Calculated properties

Formula, Space group, System, Theory, Remark, Result
3C-SiC, -, "carbon-site gallium, charge +1, 2 unpaired electrons, no free-carrier scattering, 1e20 defects/cm³", r²SCAN + T-matrix and Boltzmann transport, "this method missed its lab check on dopants that give free carriers; the defect's scattering is probably a little low; leaves out scattering by the defect's spin or reorientation; may not be converged in the phonon mesh; rough, as its electronic state depends on the k-points", "lattice thermal conductivity (T = 300 K, boundary mean free path Λb = 20 nm) 26.0 W/m·K; lattice thermal conductivity (T = 300 K, boundary mean free path Λb = 100 nm) 49.7 W/m·K; lattice thermal conductivity (T = 300 K, boundary mean free path Λb = 1000 nm) 73.9 W/m·K"
rutile GeO2, P42/mnm, "magnesium interstitial, charge +2, no free-carrier scattering, averaged over directions", r²SCAN + T-matrix and Boltzmann transport, this method missed its lab check on dopants that give free carriers; the defect's scattering is probably a little low, "lattice contribution to the thermal conductivity at 300 K with 1 × 10¹⁷ defects per cm³ 53.5 W/m·K; lattice thermal conductivity at 300 K for a defect concentration of 1 × 10¹⁸ cm⁻³ 53.0 W/m·K; phononic thermal conductivity at 300 K with 1 × 10¹⁹ defects per cubic centimetre 49.2 W/m·K; lattice heat conductivity for 1 × 10²⁰ defects per cubic centimetre at 300 K 33.8 W/m·K; kL (300 K, defect conc. 1e21 cm⁻³) 14.6 W/m·K"
alpha-Al2O3, R-3c, "interstitial Fe, neutral, 2 unpaired electrons, 1e20 defects/cm³, averaged over directions", PBEsol (partly with r²SCAN force constants) + T-matrix and Boltzmann transport, the same calculation in r2SCAN missed its lab check; leaves out scattering by the defect's spin or reorientation; may not be converged in the phonon mesh, lattice thermal conductivity κL at 300 K with the defect modeled as a massless force-constant perturbation 24.9 W/m·K
ZnInGaO4, R3m, "oxygen-site silicon, ordered model, (1 Zn + 3 In)-coordinated O site, charge +4, Si relaxed off the site, like an interstitial beside a vacancy, no free-carrier scattering, 1e20 defects/cm³, averaged over directions", r²SCAN + T-matrix and Boltzmann transport, "this method missed its lab check on dopants that give free carriers; the defect's scattering is probably a little low; the real, disordered material conducts heat much less well; rough, as an atom is too loosely held to be harmonic", lattice thermal conductivity at 300 K with defect scattering from force-constant changes only 11.4 W/m·K
cubic diamond (C), -, "substitutional calcium, charge +2, 2 unpaired electrons, no free-carrier scattering", r²SCAN + T-matrix and Boltzmann transport, "this method missed its lab check on dopants that give free carriers; leaves out scattering by the defect's spin or reorientation; may not be converged in the phonon mesh; rough, as it's largely extrapolated to long waves; rough, as its spin state depends on the k-points", "kL (300 K, defect conc. 1e21 cm⁻³) 112 W/m·K"
diamond-cubic Ge, Fd-3m, "Ta on Ge's site, charge +1, Ta relaxed off the site, like an interstitial beside a vacancy, no free-carrier scattering", PBEsol (partly with r²SCAN force constants) + T-matrix and Boltzmann transport, "the same calculation in r2SCAN missed its lab check on dopants that give free carriers; rough, as it's largely extrapolated to long waves; from a small supercell, whose images affect the defect strongly; the host's gap nearly or wholly closes in this functional; the force constants are rough; sensitive to a small gap between the defect's levels", "kL (300 K, defect conc. 1e21 cm⁻³) 6.93 W/m·K"
zinc-blende GeSi, F-43m, "Au on Ge's site, ordered model, charge +1, no free-carrier scattering", r²SCAN + T-matrix and Boltzmann transport, "this method missed its lab check on dopants that give free carriers; rough, as its electronic state depends on the k-points; the real, disordered material conducts heat much less well", lattice contribution to the thermal conductivity at 300 K with 1 × 10¹⁷ defects per cm³ 123 W/m·K; lattice thermal conductivity at 300 K for a defect concentration of 1 × 10¹⁸ cm⁻³ 102 W/m·K; phononic thermal conductivity at 300 K with 1 × 10¹⁹ defects per cubic centimetre 58.6 W/m·K; lattice heat conductivity for 1 × 10²⁰ defects per cubic centimetre at 300 K 20.2 W/m·K
cubic BP, -, "arsenic interstitial, charge +1, no free-carrier scattering, 1e20 defects/cm³", HSE06 (partly with r²SCAN force constants) + T-matrix and Boltzmann transport, "the same calculation in r2SCAN missed its lab check on dopants that give free carriers; from a small supercell, whose images affect the defect strongly", lattice thermal conductivity κL at 300 K with the defect modeled as a massless force-constant perturbation 162 W/m·K
zinc-blende AlP, F-43m, "interstitial Zn, charge +2, no free-carrier scattering, 1e20 defects/cm³", r²SCAN + T-matrix and Boltzmann transport, this method missed its lab check on dopants that give free carriers; the defect's scattering is probably a little low, "lattice thermal conductivity (T = 300 K, boundary mean free path Λb = 20 nm) 9.86 W/m·K; lattice thermal conductivity (T = 300 K, boundary mean free path Λb = 100 nm) 18.1 W/m·K; lattice thermal conductivity (T = 300 K, boundary mean free path Λb = 1000 nm) 29.1 W/m·K"
zinc-blende GaSb, -, "gallium-site copper, charge -2, no free-carrier scattering, 1e20 defects/cm³", r²SCAN + T-matrix and Boltzmann transport, this method missed its lab check on dopants that give free carriers; the defect's scattering is probably a little low, lattice thermal conductivity at 300 K with defect scattering from force-constant changes only 29.9 W/m·K
α-GaN, -, "tantalum interstitial, charge +3, no free-carrier scattering, 1e20 defects/cm³, averaged over directions", HSE06 (partly with r²SCAN force constants) + T-matrix and Boltzmann transport, "the same calculation in r2SCAN missed its lab check on dopants that give free carriers; the defect's scattering is probably a little low; rough, as a distortion around the defect is nearly unstable", "lattice thermal conductivity (T = 300 K, boundary mean free path Λb = 20 nm) 12.3 W/m·K; lattice thermal conductivity (T = 300 K, boundary mean free path Λb = 100 nm) 21.0 W/m·K; lattice thermal conductivity (T = 300 K, boundary mean free path Λb = 1000 nm) 30.1 W/m·K"
zinc-blende GaAs, F-43m, "Ta on Ga's site, charge +2, no free-carrier scattering", HSE06 (partly with r²SCAN force constants) + T-matrix and Boltzmann transport, "the same calculation in r2SCAN missed its lab check on dopants that give free carriers; the defect's scattering is probably a little low; from a small supercell, whose images affect the defect strongly", "lattice contribution to the thermal conductivity at 300 K with 1 × 10¹⁷ defects per cm³ 46.1 W/m·K; lattice thermal conductivity at 300 K for a defect concentration of 1 × 10¹⁸ cm⁻³ 45.1 W/m·K; phononic thermal conductivity at 300 K with 1 × 10¹⁹ defects per cubic centimetre 38.5 W/m·K; lattice heat conductivity for 1 × 10²⁰ defects per cubic centimetre at 300 K 20.9 W/m·K; kL (300 K, defect conc. 1e21 cm⁻³) 7.53 W/m·K"